DFT (r2SCAN) predicts that a nanosheet of thallium monoiodide (+1% equibiaxial in-plane strain) has a mean electron effective mass of 0.27 electron masses.
DFT-PBEsol gives Cu2GaAlO4 (Pc) a mean electron effective mass of 0.71 electron masses.
DFT (r2SCAN) gives CdMgO8Si2Zn2 (#5) (-0.5% (010) biaxial strain) a mean electron effective mass of 0.37 electron masses.
WC gives HgSe2Te2Zn3 (#25) (ε_[100] = +1%, uniaxial) a mean electron effective mass of 0.04 electron masses.